Calculated properties

Compound & Symmetry & Case & Theory & Remark & Result \\
\hline
Br-covered Cu(110) at a coverage of 8.4 Br atoms/nm², starting from the clean surface & - & removal of one surface atom as CuBr2(g), 0.72 nm^2 surface supercell & RPBE//r²SCAN+rVV10 & not checked against measurements; an upper bound & lowest removal energy found among the sites, with any ligands supplied by the surface 0.74 eV \\
gas-phase dissociative ionization e⁻ + MoCp → Mo⁺ + Cp + 2 e⁻ & - & - & PBE0-D3(BJ)//ωB97X-D3(BJ) & not checked against measurements & thermochemical threshold at 0 K 9.40 eV \\
MoOCl$_{2}$(a) → MoOCl(a) + Cl(a) on the Si-terminated (112) face of the tetragonal polymorph of MoSi$_{2}$ & - & - & rev-vdW-DF2 & this method puts whole depositions too far uphill & energy change of the surface reaction, each species adsorbed on its own -0.75 eV \\
two-atom system of uncharged Mn and Ta in free space & - & state: lowest found, energy reference: free atoms & scalar-relativistic Hartree-Fock & not checked against measurements & pair potential V(r) at r = 0.3 Å 10046.9 eV; pair potential V(r) at r = 0.35 Å 6675.9 eV; pair potential V(r) at r = 0.4 Å 4521.7 eV; pair potential V(r) at r = 0.45 Å 3139.2 eV; pair potential V(r) at r = 0.5 Å 2240.5 eV; pair potential V(r) at r = 0.6 Å 1209.5 eV \\
alpha-Al2O3 & R-3c & interstitial C, charge +3, spin 1/2, about C1 symmetry, nucleus: O with 1 C at 1.36 Å and 3 Al at 1.91 to 2.17 Å, 1.36 Å from the atom with the most spin & HSE06 & a lower, rearranged state exists & ¹⁷O A$_{iso}$ -34.8 MHz; b(¹⁷O) in A∥ = a + 2b -15.4 MHz; ¹⁷O nuclear quadrupole coupling e²Qq/h -7.52 MHz; asymmetry parameter of the electric-field-gradient (EFG) tensor 0.41; Voronoi spin population of the atom 0.077 electrons; net s-electron spin within the atom's projector augmented-wave sphere 0.004 electrons \\
Cu native-oxide surrogate, Cu$_{2}$O(100) with 5.6 bridging OH per square nanometer & - & reaction O-H* + HfCl4 → O-HfCl3* + HCl at a full inhibitor layer of (dimethylamino)trimethylsilane (bound by SiMe3(NMe2) + H* → SiC3H9* + C2H7N; 2.8 per nm²), less one molecule per cell,, simulation cell cross-section 1.43 nm² & r²SCAN+rVV10 & - & reacting H-Cl distance at the transition state 1.36 Å; reacting Hf-O distance at the transition state 2.02 Å; reacting O-H distance at the transition state 1.63 Å; reacting Hf-Cl distance at the transition state 2.71 Å \\
single Ir adatom at an A-type step on Ir(111) with 50% Ge in the edge row, at every other site & - & - & PBEsol & the same calculation in r2SCAN+rVV10 missed its lab check on barriers; the adatom is metastable, as it's lower once it enters or rearranges the surface; it may sink or react before it hops; the added element's arrangement is assumed & terrace migration energy for hopping, upper terrace 0.357 eV; diffusion barrier for hopping along the lower step edge 1.108 eV; energy barrier for an adatom at the upper step edge to hop down to the lower terrace 1.334 eV; E$_{ES}$ (hopping), descent saddle relative to terrace saddle 0.205 eV; activation energy for step descent via the exchange mechanism, starting at the upper edge 0.000 eV; excess energy of the exchange-descent transition state over the terrace-diffusion transition state -1.129 eV \\
diamond (carbon) & - & Ag in an interstitial position ($\mathrm{Ag_{i}}$), optimal growth conditions for doping, Ag at 0 eV on a chemical-potential scale where the pure element is 0 & r²SCAN with HSE06 band edges & a lower state may be missing; not converged with the cell's size; an unsure finite-size correction; not checked against measurements & defect formation energy at the valence band maximum (q = +2) 23.27 eV \\